Formula, Symmetry, Case, Method, Remark, Relative enthalpy ΔH vs. the P3̄m1 polymorph [meV/atom]
cobalt disilicide, "I4/mmm, No. 139", at 4 GPa, r²SCAN, doubtful: it includes the strain energy of another functional's geometry, 30.89